the reaction AlH(CH3)* → AlH* + CH3* on Al-terminated Al3Ti(110) by harmonic transition-state theory on RPBE//rev-vdW-DF2 (remark: the saddle is mainly another motion than the bond's breaking) -> log10(k_f/s⁻¹) at 200 °C 6.3, log10(k_f/s⁻¹) at 300 °C 7.4, log10(k_f/s⁻¹) at 400 °C 8.2, log10(k_rev/s⁻¹) at 300 °C, per site at unit coverages 11.2
the reaction WO(CH3)Cl3* → WOCl3* + CH3* on W(110) by harmonic transition-state theory on RPBE//rev-vdW-DF2 (remark: no saddle, as the path falls straight to the products; further bonds break past the saddle) -> log10(k_f/s⁻¹) at 200 °C 12.8, log10(k_f/s⁻¹) at 300 °C 12.9, log10(k_f/s⁻¹) at 400 °C 13.0, log10(k_rev/s⁻¹) at 300 °C, per site at unit coverages 1.0
the reaction CH2CCH* → CH2CC* + H* on Ir(211) by harmonic transition-state theory on r2SCAN+rVV10//rev-vdW-DF2 (remark: the same calculation in rev-vdW-DF2 missed its lab check on barriers) -> log10(k_f/s⁻¹) at 200 °C 9.5, log10(k_f/s⁻¹) at 300 °C 10.2, log10(k_f/s⁻¹) at 400 °C 10.7, log10(k_rev/s⁻¹) at 300 °C, per site at unit coverages 4.8
CH3CH* → CH3C* + H* on N/Ti-terminated TiN(100) by harmonic transition-state theory on rev-vdW-DF2 (remark: this method missed its lab check on barriers) -> log10(k_f/s⁻¹) at 200 °C 3.9, log10(k_f/s⁻¹) at 300 °C 5.5, log10(k_f/s⁻¹) at 400 °C 6.7, log10(k_rev/s⁻¹) at 300 °C, per site at unit coverages 10.8
the reaction acac* + CH3OH* → Hacac* + CH3O* on Mo(111), Hacac: acetylacetone (enol), acac: acetylacetonate by harmonic transition-state theory on rev-vdW-DF2 (remark: this method missed its lab check on barriers; the saddle has no imaginary mode on a rigid slab) -> log₁₀(k_1/s⁻¹), forward step, per site with θ = 1 for each adsorbed reactant, T = 200 °C 11.8, log₁₀(k_1/s⁻¹), forward step, per site with θ = 1 for each adsorbed reactant, T = 300 °C 11.8, log₁₀(k_1/s⁻¹), forward step, per site with θ = 1 for each adsorbed reactant, T = 400 °C 11.8, log10(k_rev/s⁻¹) at 300 °C, per site at unit coverages 12.0
surface decomposition of SiHCl* to SiH* + Cl* on the Si termination of NiSi2(111) by harmonic transition-state theory on rev-vdW-DF2 (remark: this method missed its lab check on barriers) -> log10(k_f/s⁻¹) at 200 °C 9.8, log10(k_f/s⁻¹) at 300 °C 10.3, log10(k_f/s⁻¹) at 400 °C 10.6, log10(k_rev/s⁻¹) at 300 °C, per site at unit coverages 7.7
dissociation of adsorbed CH2N into adsorbed CH2 and N on Ru(10-11) by harmonic transition-state theory on r2SCAN+rVV10//rev-vdW-DF2 (remark: the same calculation in rev-vdW-DF2 missed its lab check on barriers) -> log10(k_f/s⁻¹) at 200 °C 1.6, log10(k_f/s⁻¹) at 300 °C 3.7, log10(k_f/s⁻¹) at 400 °C 5.1, log10(k_rev/s⁻¹) at 300 °C, per site at unit coverages -3.3
splitting of Ni(CO)2* into Ni(CO)* + CO* on the mixed nickel/silicon-terminated NiSi(111) surface by harmonic transition-state theory on rev-vdW-DF2 (remark: this method missed its lab check on barriers; no saddle was found on the path) -> log10(k_f/s⁻¹) at 200 °C 11.5, log10(k_f/s⁻¹) at 300 °C 11.8, log10(k_f/s⁻¹) at 400 °C 12.0, log10(k_rev/s⁻¹) at 300 °C, per site at unit coverages 9.0
Al(C2H5)I2* dissociation to Al(C2H5)I* + I* on the (110) face of the γ phase of TiAl, Al-terminated by harmonic transition-state theory on rev-vdW-DF2 (remark: this method missed its lab check on barriers) -> log10(k_f/s⁻¹) at 200 °C 11.9, log10(k_f/s⁻¹) at 300 °C 12.0, log10(k_f/s⁻¹) at 400 °C 12.0, log10(k_rev/s⁻¹) at 300 °C, per site at unit coverages 11.6, log10 of the reactive uptake coefficient per gas-surface collision at T = 300 °C 0.0
the reaction SiCl2* → SiCl* + Cl* on Rh(111) precovered with 7.9 CO per nm², 1.01 nm² cell by harmonic transition-state theory on optB88-vdW//rev-vdW-DF2 (remark: the same calculation in rev-vdW-DF2 missed its lab check on clean surfaces' barriers) -> log10(k_f/s⁻¹) at 200 °C 7.7, log10(k_f/s⁻¹) at 300 °C 8.6, log10(k_f/s⁻¹) at 400 °C 9.2, log10(k_rev/s⁻¹) at 300 °C, per site at unit coverages 8.2
splitting of CH3NCCH2* into CH3N* + CH2C* on the mixed aluminum/scandium-terminated Al3Sc(111) surface by harmonic transition-state theory on RPBE//rev-vdW-DF2 -> log10(k_f/s⁻¹) at 200 °C 2.4, log10(k_f/s⁻¹) at 300 °C 4.3, log10(k_f/s⁻¹) at 400 °C 5.7, log10(k_rev/s⁻¹) at 300 °C, per site at unit coverages -0.8, log10 of the reactive uptake coefficient per gas-surface collision at T = 300 °C -2.6
the reaction CH3NH* → CH3N* + H* on Al/Ni-terminated NiAl(110) by harmonic transition-state theory on optB88-vdW//rev-vdW-DF2 (remark: the same calculation in rev-vdW-DF2 missed its lab check on barriers) -> log10(k_f/s⁻¹) at 200 °C 6.3, log10(k_f/s⁻¹) at 300 °C 7.5, log10(k_f/s⁻¹) at 400 °C 8.4, log10(k_rev/s⁻¹) at 300 °C, per site at unit coverages 4.0
the reaction CH2N* → HCN* + H* on Si-terminated MnP-type RhSi(011) (axes b < a < c) by harmonic transition-state theory on RPBE//rev-vdW-DF2 -> log10(k_f/s⁻¹) at 200 °C 1.4, log10(k_f/s⁻¹) at 300 °C 3.3, log10(k_f/s⁻¹) at 400 °C 4.6, log10(k_rev/s⁻¹) at 300 °C, per site at unit coverages 7.8
splitting of CHCC* into CH* + C2* on the mixed aluminum/cobalt-terminated CoAl(110) surface by harmonic transition-state theory on optB88-vdW//rev-vdW-DF2 (remark: the same calculation in rev-vdW-DF2 missed its lab check on barriers; the barrier may be too low, as DFT didn't follow the whole path) -> log10(k_f/s⁻¹) at 200 °C 4.5, log10(k_f/s⁻¹) at 300 °C 6.0, log10(k_f/s⁻¹) at 400 °C 7.0
reaction Al(CH3CH(CH2)CH3)(Cp)* → Al(Cp)* + CH3CH(CH2)CH3* on Al-terminated RuAl(100) by harmonic transition-state theory on rev-vdW-DF2 (remark: this method missed its lab check on barriers; the saddle has no imaginary mode on a rigid slab) -> log10(k_f/s⁻¹) at 200 °C 5.3, log10(k_f/s⁻¹) at 300 °C 6.8, log10(k_f/s⁻¹) at 400 °C 7.8, log10(k_rev/s⁻¹) at 300 °C, per site at unit coverages 8.8
the reaction MoO2(NH2)Br2* → MoO2(NH)Br2* + H* on Mo/N-terminated β-Mo2N(001) by harmonic transition-state theory on RPBE//rev-vdW-DF2 -> log10(k_f/s⁻¹) at 200 °C -2.5, log10(k_f/s⁻¹) at 300 °C 0.3, log10(k_f/s⁻¹) at 400 °C 2.2, log10(k_rev/s⁻¹) at 300 °C, per site at unit coverages 2.7
F loss from SiF4* to give SiF3* and F* on Si-terminated C49-TiSi2(021) (a axis shortest, b axis longest) by harmonic transition-state theory on optB88-vdW//rev-vdW-DF2 (remark: the same calculation in rev-vdW-DF2 missed its lab check on barriers; DFT didn't follow the whole path) -> log10(k_f/s⁻¹) at 200 °C 7.0, log10(k_f/s⁻¹) at 300 °C 7.8, log10(k_f/s⁻¹) at 400 °C 8.3, log10(k_rev/s⁻¹) at 300 °C, per site at unit coverages 4.5, log10 of the reactive uptake coefficient per gas-surface collision at T = 300 °C -5.0
SiN(C(CH3)(NCH3))(CH3)* + H* formation from SiHN(C(CH3)(NCH3))(CH3)* on (100)-oriented, Co/Si-terminated CoSi by harmonic transition-state theory on r2SCAN+rVV10//rev-vdW-DF2 (remark: the same calculation in rev-vdW-DF2 missed its lab check on barriers; the slab's lower magnetic state isn't used) -> log10(k_f/s⁻¹) at 200 °C 9.8, log10(k_f/s⁻¹) at 300 °C 10.4, log10(k_f/s⁻¹) at 400 °C 10.8, log10(k_rev/s⁻¹) at 300 °C, per site at unit coverages 13.1
loss of one Cl atom from adsorbed AlClI to the surface, forming AlI* and Cl*, on Al-terminated CuAl2(001) (θ phase) by harmonic transition-state theory on optB88-vdW//rev-vdW-DF2 (remark: the same calculation in rev-vdW-DF2 missed its lab check on barriers) -> log10(k_f/s⁻¹) at 200 °C 8.3, log10(k_f/s⁻¹) at 300 °C 9.1, log10(k_f/s⁻¹) at 400 °C 9.6, log10(k_rev/s⁻¹) at 300 °C, per site at unit coverages 10.5
elementary step CoCl2* + Si* → CoCl* + SiCl* on Co(0001) by harmonic transition-state theory on optB88-vdW//rev-vdW-DF2 (remark: the same calculation in rev-vdW-DF2 missed its lab check on barriers; the saddle is only one stage's, and another may be higher; DFT didn't follow the whole path) -> log₁₀(k_1/s⁻¹), forward step, per site with θ = 1 for each adsorbed reactant, T = 200 °C 8.8, log₁₀(k_1/s⁻¹), forward step, per site with θ = 1 for each adsorbed reactant, T = 300 °C 9.6, log₁₀(k_1/s⁻¹), forward step, per site with θ = 1 for each adsorbed reactant, T = 400 °C 10.1, log10(k_rev/s⁻¹) at 300 °C, per site at unit coverages 10.2
dissociation of SiIN(C(CH3)(NCH3))(CH3)* into Me-amd* and SiI* on Ru/Si-terminated RuSi(110) (CsCl structure), Me-amd: N,N'-dimethylacetamidinate by harmonic transition-state theory on rev-vdW-DF2 (remark: this method missed its lab check on barriers; the saddle has no imaginary mode on a rigid slab) -> log10(k_f/s⁻¹) at 200 °C 7.7, log10(k_f/s⁻¹) at 300 °C 8.5, log10(k_f/s⁻¹) at 400 °C 9.1, log10(k_rev/s⁻¹) at 300 °C, per site at unit coverages 10.7
TaN(10-11) surface reaction CH3NH* → CH3N* + H* (ε phase, N-terminated slab) by harmonic transition-state theory on rev-vdW-DF2 (remark: this method missed its lab check on barriers) -> log10(k_f/s⁻¹) at 200 °C 6.4, log10(k_f/s⁻¹) at 300 °C 7.6, log10(k_f/s⁻¹) at 400 °C 8.5, log10(k_rev/s⁻¹) at 300 °C, per site at unit coverages -0.1
surface decomposition of SiH2I2* to SiH2I* + I* on the Si termination of NbSi2(10-12) by harmonic transition-state theory on RPBE//rev-vdW-DF2 (remark: an adsorbate has partly split; it probably has a faster way to split) -> log10(k_f/s⁻¹) at 200 °C 11.8, log10(k_f/s⁻¹) at 300 °C 11.9, log10(k_f/s⁻¹) at 400 °C 12.0
breakdown of CHCHO already adsorbed on nickel (111) into HCO* and CH* by harmonic transition-state theory on optB88-vdW//rev-vdW-DF2 (remark: the same calculation in rev-vdW-DF2 missed its lab check on barriers) -> log10(k_f/s⁻¹) at 200 °C 4.3, log10(k_f/s⁻¹) at 300 °C 5.8, log10(k_f/s⁻¹) at 400 °C 6.8, log10(k_rev/s⁻¹) at 300 °C, per site at unit coverages 6.3
surface reaction CH2NH2* → CHNH2* + H* on the Si-terminated IrSi(011) surface (axes b < a < c) by harmonic transition-state theory on RPBE//rev-vdW-DF2 -> log10(k_f/s⁻¹) at 200 °C 8.1, log10(k_f/s⁻¹) at 300 °C 9.1, log10(k_f/s⁻¹) at 400 °C 9.8, log10(k_rev/s⁻¹) at 300 °C, per site at unit coverages 11.1
the reaction CN* → C* + N* on Si-terminated ZrSi2(021) (axes c < a < b) by harmonic transition-state theory on r2SCAN+rVV10//rev-vdW-DF2 (remark: the same calculation in rev-vdW-DF2 missed its lab check on barriers) -> log10(k_f/s⁻¹) at 200 °C -5.7, log10(k_f/s⁻¹) at 300 °C -2.6, log10(k_f/s⁻¹) at 400 °C -0.3, log10(k_rev/s⁻¹) at 300 °C, per site at unit coverages -10.4
the reaction CH3NC(CH2)NCH3* → CH3NCNCH3* + CH2* on Si-terminated CoSi2(111) by harmonic transition-state theory on r2SCAN+rVV10//rev-vdW-DF2 (remark: the same calculation in rev-vdW-DF2 missed its lab check on barriers; no saddle, as the path falls straight to the products) -> log10(k_f/s⁻¹) at 200 °C 2.9, log10(k_f/s⁻¹) at 300 °C 5.0, log10(k_f/s⁻¹) at 400 °C 6.4, log10(k_rev/s⁻¹) at 300 °C, per site at unit coverages 2.6
reaction H2* + Cl* → HCl* + H* on Al-terminated Al3Ta(110) by harmonic transition-state theory on r2SCAN+rVV10//rev-vdW-DF2 (remark: the same calculation in rev-vdW-DF2 missed its lab check on barriers) -> log₁₀(k_1/s⁻¹), forward step, per site with θ = 1 for each adsorbed reactant, T = 200 °C -4.7, log₁₀(k_1/s⁻¹), forward step, per site with θ = 1 for each adsorbed reactant, T = 300 °C -2.1, log₁₀(k_1/s⁻¹), forward step, per site with θ = 1 for each adsorbed reactant, T = 400 °C -0.3, log10(k_rev/s⁻¹) at 300 °C, per site at unit coverages 12.5
surface reaction CH3CH2CHCH* → CH3CHCHCH* + H* on the Si-terminated PtSi(011) surface (axes b < a < c) by harmonic transition-state theory on optB88-vdW//rev-vdW-DF2 (remark: the same calculation in rev-vdW-DF2 missed its lab check on barriers) -> log10(k_f/s⁻¹) at 200 °C 5.6, log10(k_f/s⁻¹) at 300 °C 6.7, log10(k_f/s⁻¹) at 400 °C 7.6, log10(k_rev/s⁻¹) at 300 °C, per site at unit coverages 1.5
splitting of Hf(HI)(NH)* into Hf(NH)* + HI* on the mixed hafnium/nitrogen-terminated HfN(100) surface by harmonic transition-state theory on optB88-vdW//rev-vdW-DF2 (remark: the same calculation in rev-vdW-DF2 missed its lab check on barriers; the program warned about an electronic state; freeing the products takes more than this barrier; a reactant or product has no intact minimum; further bonds break past the saddle) -> log10(k_f/s⁻¹) at 200 °C 8.3, log10(k_f/s⁻¹) at 300 °C 9.1, log10(k_f/s⁻¹) at 400 °C 9.6